First-principles data

SrCaGe (Pnma) | r²SCAN | ρ: 3.64 g/cm3 | energy above the convex hull of competing phases: -32 meV per atom | E_coh: 3.32 eV per atom
Cd3Te2S (P3m1) | r2SCAN+rVV10 | ρ: 5.53 g/cm3 | energy above the convex hull of competing phases: 45 meV per atom | E_coh: 2.56 eV per atom
Li2ZnSiTe4 (I-4) | r2SCAN+rVV10 | ρ: 4.45 g/cm3 | energy above the convex hull of competing phases: 3 meV per atom | E_coh: 3.08 eV per atom
Er5Co2Te2 (Cmcm) | r2SCAN+rVV10 | ρ: 9.44 g/cm3 | energy above the convex hull of competing phases: -9 meV per atom | density of states at the Fermi energy: 0.48 per eV per atom
Ti4Zn2O (C2/m) | r²SCAN | ρ: 5.67 g/cm3 | energy above the convex hull of competing phases: 41 meV per atom | E_coh: 4.46 eV per atom | density of states at the Fermi energy: 0.74 per eV per atom
Bi8S3 (R-3m) | rev-vdW-DF2 | ρ: 8.64 g/cm3 | energy above the convex hull of competing phases: 32 meV per atom | density of states at the Fermi energy: 0.09 per eV per atom
NiGaW2O8 (Pc) | r2SCAN+U | ρ: 8.13 g/cm3 | energy above the convex hull of competing phases: 37 meV per atom
Ca3Zr2O7 (I4/mmm) | r²SCAN | ρ: 4.06 g/cm3 | energy above the convex hull of competing phases: 177 meV per atom | E_coh: 6.49 eV per atom
Li5Cd7 (C2/m) | r²SCAN | ρ: 6.09 g/cm3 | energy above the convex hull of competing phases: 27 meV per atom | E_coh: 1.50 eV per atom | density of states at the Fermi energy: 0.25 per eV per atom
Ga2GeSe (P-4m2) | r2SCAN+rVV10 | ρ: 5.15 g/cm3 | energy above the convex hull of competing phases: 17 meV per atom | E_coh: 3.53 eV per atom
BiSb4Te7 (P-3m1) | optB86b-vdW | ρ: 6.72 g/cm3 | energy above the convex hull of competing phases: 36 meV per atom | density of states at the Fermi energy: 0.54 per eV per atom
CdAlSbS (R3m) | r2SCAN+rVV10 | ρ: 4.51 g/cm3 | energy above the convex hull of competing phases: 37 meV per atom | E_coh: 3.28 eV per atom
B2 TiZn (Pm-3m) | r²SCAN | ρ: 6.18 g/cm3 | E_coh: 3.31 eV per atom | density of states at the Fermi energy: 0.226 per eV per atom
Gd(CN2)F (Cmcm) | r²SCAN | ρ: 5.95 g/cm3 | energy above the convex hull of competing phases: 10 meV per atom | E_coh: 6.24 eV per atom
Ca4Al2Si2O11 (R-3c) | r2SCAN+rVV10 | ρ: 3.65 g/cm3 | energy above the convex hull of competing phases: 26 meV per atom | E_coh: 6.37 eV per atom
Sc5Se5S (C2/m) | r²SCAN | ρ: 4.61 g/cm3 | energy above the convex hull of competing phases: 16 meV per atom | E_coh: 5.22 eV per atom | density of states at the Fermi energy: 0.36 per eV per atom